Simulation summary

ZrVSe4 (space group Pc), neutral Se vacancy defect (site 1 of 4), calculated in a cell of 24 atoms / DFT (PBEsol) / density of states N(E) averaged over approximately E_F ± 0.4 eV 0.376 states/eV per atom / spin polarization near the Fermi level 82.60 % / cell spin magnetic moment 6 Bohr magnetons / largest on-site spin moment 1.555 Bohr magnetons
ZnSnAsSb (space group R3m) / DFT (PBEsol) / wavenumber of the lowest-lying optical phonon at the Brillouin zone centre (negative if imaginary) 38.29 cm-1